First-principles data

crystal, symmetry, system, theory, result, observed
SnGe3C4, Pm, "Ga substituting for Ge (site 1 of 3), 1 in 12", PET-OMAD-S (machine-learned potential), substitution energy -0.06 eV, -
Mo₃O₁₂W, Amm2, "isolated sheet, thickness 1 layer", rev-vdW-DF2, energy of formation -2.07 eV per atom, -
(1 1 0)-oriented fluorite-type NiSi₂ surface, -, film 5.8 angstroms in thickness, revPBE, work function 4.78 eV, NiSi2 (Fm-3m): work function 5.03 eV
(1 0 0)-oriented Co₂GeSi surface, C2/m, film 5.8 angstroms in thickness, DFT-PBE, surface energy 1.74 J/m², -